Calculated properties

At the r²SCAN level, a Ga atom (bonded to 4 O; 3.73 Å from the defect) at an O vacancy holding one H (charge -1; as H on metal; the missing O was bonded to 3 In and 1 Ga; nearest metals Ga at 2.0 Å, Ga at 2.2 Å, In at 2.3 Å, In at 2.3 Å and In at 2.9 Å) in InGaZnO4 in the amorphous state (remark: not checked against measurements; a learned potential made the glass; metals trap two of the electrons, and in HSE06 such forms are almost never as stable as charge +1; includes a lasting rearrangement of the glass; without the cell's charged background, about 0.2 eV higher per unit of positive charge; with the core hole its sign may differ) shows an initial-state Ga 1s binding-energy shift (relative to its element's mean in the defect-free film) of 0.26 eV and an initial-state Ga 1s binding-energy shift (relative to the same atom without the defect) of -0.07 eV.